DFT results

According to r2SCAN, V3BiO9 in C222_1 (remark: has imaginary modes; without LO-TO splitting) has a highest zone-center phonon of 990 cm⁻¹.
According to r2SCAN+U and HSE06, MgCrBO4 in Pnma has a highest polar longitudinal frequency of 1160 cm-1.
At the r2SCAN + spin-orbit coupling level, holes in AgBaSF in P4/nmm shows a Seebeck coefficient at 300 K (doping 1e+18 per cm³) of 633 μV/K, a Seebeck coefficient at 300 K (doping 1e+19 per cm³) of 434 μV/K, a Seebeck coefficient at 300 K (doping 1e+20 per cm³) of 237 μV/K and a Seebeck coefficient at 300 K (doping 1e+21 per cm³) of 60 μV/K.
According to r2SCAN, K2Na(NH2)3 in P42/m (remark: without LO-TO splitting) has a highest zone-center phonon of 3456 cm⁻¹.
According to r2SCAN, TiMg6O8 in Fm-3m (at 300 K) has a lattice thermal conductivity of 13 W/(m K), an isotopically pure lattice thermal conductivity of 13 W/(m K), a lattice thermal conductivity in 100 nm grains of 8.1 W/(m K), a lattice thermal diffusivity of 4.1 mm²/s, an isochoric heat capacity of 3.06 MJ/(m³ K) and a heat capacity weighted anharmonic linewidth percent of frequency of 1.4.
According to r2SCAN+U and HSE06, Sr3MnSn2O9 in P-3m1 (remark: has imaginary modes) has an electronic permittivity of 4.51, a refractive index of 2.12, a birefringence of 0.017, a reflectance below the gap of 0.130, an electronic polarisability of 24.2 Å³ per formula unit and a highest polar longitudinal frequency of 849 cm-1.
According to HSE06 + spin-orbit coupling, free carriers (electrons) in CuYBaS3 in Cmcm has a Seebeck coefficient at 300 K (doping 1e+18 per cm³) of -425 μV/K, a Seebeck coefficient at 300 K (doping 1e+19 per cm³) of -232 μV/K and a Seebeck coefficient at 300 K (doping 1e+20 per cm³) of -80 μV/K.
According to HSE06 + spin-orbit coupling, free carriers (electrons) in tetragonal BaC2 has a Seebeck coefficient at 900 K (doping 1e+18 per cm³) of -623 μV/K, a Seebeck coefficient at 900 K (doping 1e+19 per cm³) of -425 μV/K, a Seebeck coefficient at 900 K (doping 1e+20 per cm³) of -233 μV/K and a Seebeck coefficient at 900 K (doping 1e+21 per cm³) of -80 μV/K.
At the r2SCAN level, Ni4MgPr in F-43m shows a highest phonon frequency of 266 cm-1, a mean phonon frequency of 171 cm-1, a Debye temperature of the mean phonon frequency of 328 K, a widest phonon gap of 9 cm-1, a zero point energy of 31.8 meV/atom and an isochoric specific heat at 298 K of 0.352 J/(g K).
At the HSE06 + spin-orbit coupling level, holes in Cd2SO6H2 in C2/c shows a Seebeck coefficient at 900 K (doping 1e+18 per cm³) of 773 μV/K, a Seebeck coefficient at 900 K (doping 1e+19 per cm³) of 574 μV/K, a Seebeck coefficient at 900 K (doping 1e+20 per cm³) of 377 μV/K and a Seebeck coefficient at 900 K (doping 1e+21 per cm³) of 187 μV/K.
According to HSE06 + spin-orbit coupling, holes in AsTeSe3 in P2_1/m has a highest power factor over relaxation time (300 K) of 0.043 ×10¹⁰ W/(m K² s), a highest power factor over relaxation time (600 K) of 0.15 ×10¹⁰ W/(m K² s) and a highest power factor over relaxation time (900 K) of 0.24 ×10¹⁰ W/(m K² s).
According to r2SCAN+rVV10, C10H8MnN6O4S2 in P-1 has a vibrational free energy (50 K) of 172 meV/atom, a vibrational free energy (100 K) of 170 meV/atom, a vibrational free energy (200 K) of 163 meV/atom, a vibrational free energy (298 K) of 151 meV/atom, a vibrational free energy (600 K) of 93 meV/atom and a vibrational free energy (1000 K) of -26 meV/atom.
At the r2SCAN level, Sr2Cu2S3 in C2/m (at 300 K) shows a cubic forces at classical thermal displacements percent of harmonic of 24, a four phonon percent of heat carrying phonons scattering of 14 and a tunnelling percent of conductivity of 4.
At the HSE06 + spin-orbit coupling level, electrons in Cu2GaBS4 in I-4 shows a Seebeck coefficient at 900 K (doping 1e+18 per cm³) of -678 μV/K, a Seebeck coefficient at 900 K (doping 1e+19 per cm³) of -481 μV/K, a Seebeck coefficient at 900 K (doping 1e+20 per cm³) of -294 μV/K and a Seebeck coefficient at 900 K (doping 1e+21 per cm³) of -141 μV/K.
According to r2SCAN + spin-orbit coupling, free carriers (electrons) in RbLuS2O8 in P2/c has a Seebeck coefficient at 900 K (doping 1e+18 per cm³) of -622 μV/K, a Seebeck coefficient at 900 K (doping 1e+19 per cm³) of -426 μV/K, a Seebeck coefficient at 900 K (doping 1e+20 per cm³) of -242 μV/K and a Seebeck coefficient at 900 K (doping 1e+21 per cm³) of -123 μV/K.
According to r2SCAN, MnLu2S4 in Fd-3m has a mean phonon frequency (Lu) of 104 cm-1, a mean phonon frequency (Mn) of 156 cm-1 and a mean phonon frequency (S) of 241 cm-1.